DFT (PBEsol) gives tetragonal Co₂NiPd intermetallic in P4/nmm a density of states within about 0.2 eV of the Fermi level of 1.101 states/eV per atom, a spin polarisation near the Fermi level of -67.83 %, a largest spin moment on one atom of 1.808 μB, an orbital moment of the most magnetic element of 0.078 μB, a shear modulus (Hill average) of 104.9 GPa and a Young's modulus (Hill average) of 272.2 GPa.
DFT (PBEsol) predicts that hexagonal CdTe (+0.8% biaxial strain parallel to (101̄0)) has a hole mass (harmonic mean over directions) of 0.172 m_e, an energy relative to the unstrained cell of 0.750 meV/atom and a mean in-plane stress, positive in tension of 0.505 GPa. In experiments on unstrained CdTe (zincblende, F-43m), the hole mass is 0.63 m_e (300 K).
DFT (r2SCAN) gives AgAuCdSiS4 in I-4 an energy of formation of -0.47 eV per atom.
hybrid DFT (HSE06) predicts that trigonal ordered Hg₀.₅Zn₀.₅Te in P3m1 has a lattice constant a of 4.483 Å, a lattice constant c of 14.78 Å, a density of 6.730 g/cm³ and a mean distance to the nearest neighbour of 2.726 Å.
PBEsol+DMFT predicts that tetragonal ScTi₂Cr₃ intermetallic in P4/mmm (+3.6% biaxial strain parallel to (001)) has a calculated band gap of 0.00 eV.
SevenNet-l3i5 (machine-learned potential) gives tetragonal Ir₅Ni₄ intermetallic in I4/mmm a bulk modulus of 248 GPa.
r2SCAN+D4 predicts that tetragonal BaLa₅O₈ (barium lanthanum oxide) in I4̄ has a volume of 15.7 Å³ per atom.
DFT (r2SCAN) gives tetragonal PdNiInBi intermetallic in P4mm a density of states within about 0.2 eV of the Fermi level of 0.421 states/eV per atom and a mean Fermi velocity of 5.737 10⁵ m/s.
DFT (r2SCAN) predicts that monoclinic Pt₄Au₂Ag₃ intermetallic in C2/m (remark: doubtful) has a density of states within about 0.2 eV of the Fermi level of 0.474 states/eV per atom.
hybrid DFT (HSE06) gives monoclinic Y₆ScAlN₈ (yttrium scandium aluminum nitride) in P2/m an energy of formation of -1.74 eV per atom.
SCAN predicts that orthorhombic C₂H₆Cl₅SeTa in Cmc2₁ (+2% biaxial strain parallel to (001)) has a calculated smallest direct gap of 2.598 eV.
DFT (r2SCAN) predicts that Ba2Ir3O8 in C2/m (remark: doubtful: the average over energy may be far from the value at the Fermi level itself, and can even change the other way) has a density of states within about 0.4 eV of the Fermi level of 0.451 states/eV per atom.